Crystal & Symmetry & Functional & Mean interatomic distance between copper and its 4 nearest neighbouring atoms [Å] \\
\hline
AgCuGeHgS$_3$Te & P1 & r²SCAN & 2.366 \\
AgCdCuSSe$_3$Sn & P1 & r²SCAN & 2.382 \\